Formula  Symmetry  Case  Method  Remark  Result  expt.
ordered NiGa0.5Al0.5  P-6m2  -  r2SCAN  -  modulus of rigidity 86 GPa; modulus of elasticity 216 GPa  -
Pt2Zn  P2/m  (10-1) surface  r2SCAN  -  WF 5.23 eV  -
NaAsTe  R-3  -  r2SCAN  -  mass density 3.93 g cm⁻³; E_compound − E_competing phases 15 meV per atom; cohesive energy 2.64 eV atom⁻¹  -
Sr2Al2O5  Ima2  -  HSE06  -  calculated min. direct gap 4.57 eV; calculated band-gap energy (incl. SOC) 4.57 eV  -
In(OH)2F  Pmn21  -  HSE06+D3  -  calculated min. direct gap 4.92 eV; calculated band-gap energy (incl. SOC) 4.88 eV; mass density 4.48 g cm⁻³; E_compound − E_competing phases 27 meV per atom  -
Mg8TiHg7  P4/mmm  -  r2SCAN  -  heat of formation -0.17 eV atom⁻¹  -
SrCu9Al4  R3c  (11-20) surface  r2SCAN  -  WF 3.55 eV  -
Tl2GeO3  P63/mmc  (21-30)-oriented surface  r2SCAN  perhaps lowered by a distortion  surface energy σ 0.25 J/m2  -
Ca2LaCu4O8  P2/c  -  r2SCAN  -  calculated band gap 0.00 eV  -
Sc4Co2GaGe  P4/mmm  (101)-oriented surface  r2SCAN  -  surface energy σ 1.74 J/m2  -
Ti5Ag4  P4/nmm  (001)-oriented surface  RPBE  -  E_ads(O) from RPBE 1.26 eV  -
Ca2Mg3ZnAs2P2  Pm  -  r2SCAN  -  mass density 3.30 g cm⁻³; E_compound − E_competing phases 11 meV per atom; cohesive energy 3.39 eV atom⁻¹  -
RbCuZnTe2  I-4m2  -  HSE06  -  calculated band gap 1.93 eV  -
Rb2BaO2  P212121  -  HSE06+D3  -  magnetic moment 0.00 μB per atom  -
MnFe3Al4  P4/mmm  -  r2SCAN  -  maximum magnetic moment on an individual atom 2.98 μ_B; net magnetization 0.06 T; magnitude of the spin polarisation P at the Fermi energy 14 %; min(E_non-FM) − EFM -78 meV per magnetic atom  -
Na2ZrGe2O7  P-1  -  r2SCAN+rVV10  -  magnetic moment 0.00 μB per atom  -
palladium chloride (PdCl2)  Pnnm  -  HSE06  -  calculated min. direct gap 3.10 eV; calculated band-gap energy (incl. SOC) 2.71 eV; mass density 3.08 g cm⁻³; E_compound − E_competing phases -247 meV per atom  PdCl2 (phase not stated): density = 4 g/cm³ (291 K)
Pb4Ru4O13  F-43m  neutral Va_O  r2SCAN  -  vacancy-induced Δμ_tot 0.00 μ_B  -
La7NdBi7IO32  P1  no spin  r2SCAN  4f levels left out  calculated min. direct gap 1.01 eV  -
Co2TiSi  Fm-3m  (211) surface  r2SCAN  -  WF 3.88 eV  -
Ba3ScHfZrO8F  P4mm  ion: H, by: interstitial, directions: 1  HSE06 (on a learned potential's structures, which DFT didn't relax again where its forces were small, with any size correction from that potential's own relaxations, and in HSE06's lattice)  -  HSE06 diffusion barrier for interstitial hydrogen along the most favourable path 0.25 eV  -
Ni3SbAs  P-6m2  -  r2SCAN  -  mass density 8.73 g cm⁻³; E_compound − E_competing phases 79 meV per atom; cohesive energy 4.05 eV atom⁻¹; density of states at the Fermi energy 0.54 per eV per atom  -
Sn2Ge9Si4  C2221  -  r2SCAN+rVV10  -  heat of formation 0.05 eV atom⁻¹  -
TlGa3N4  I-42m  (110)-oriented surface  r2SCAN  -  surface energy σ 1.66 J/m2  -